First-principles data

* NaPtInPb (110) in F-43m, 9.7 Å slab: GGA-PBE work function Φ 2.67 eV
* ordered Ta<sub>0.5</sub>Nb<sub>0.5</sub>C (11-20) in P-6m2, 9.1 Å slab: GGA-PBEsol work function Φ 3.98 eV
* ordered Hf<sub>0.5</sub>Zr<sub>0.5</sub>STe, freestanding sheet: r²SCAN work function Φ 5.06 eV
* CoPt, (001) thin film, ~9 Å thick ({311} of the parent cubic lattice), outermost Pt replaced by Ir: LDA work function Φ 5.09 eV